First-principles data

Task: estimate the hybrid DFT (HSE06) result for the F$_{\mathrm{i}}$–V$_{\mathrm{Ge}}$ complex in zinc-blende SiGe (an ordered alloy, charge -2, spin 1/2, about Cs symmetry, nucleus: Si with 4 Ge at 2.39 to 2.41 Å, 2.39 Å from the atom with the most spin, mean of 2 alike).
Answer: site spin magnetisation (Voronoi-cell integration) 0.030 electrons, s contribution to the site's PAW-sphere spin magnetisation 0.001 electrons, integrated p spin density inside the atomic PAW sphere 0.005 electrons and d contribution to the site's PAW-sphere spin magnetisation 0.002 electrons

Task: estimate the PBE0-D3(BJ)//ωB97X-D3(BJ) result for the gas-phase reaction MoCl5 + Si(OH)(OSiH3)3 → Mo(OSi(OSiH3)3)Cl4 + HCl (second reactant: a molecular model of a lone silanol; surface modeled: silica) (remark: not checked against measurements).
Answer: enthalpy of reaction at 298 K -44.7 kJ mol⁻¹